First-principles data

Ga2TeSe (P-6m2), Sb substituting for Te, 1 in 8 / SevenNet-0+D3(BJ) (machine-learned potential) / substitutional energy: 0.77 eV
AgTaO3 (R-3c), Ti substituting for Ta, 1 in 8 / PBEsol / substitutional energy: 1.43 eV
NiCo3Si8 (Pm-3m), Si-site Ge (Ge_Si), substitution level 1/16 / MACE-MPA-0 (machine-learned potential) / substitutional energy: 0.63 eV
hexagonal silver(I) oxide, Ag-site Pb (Pb_Ag), substitution level 1/18 / PBEsol / substitutional energy: -1.84 eV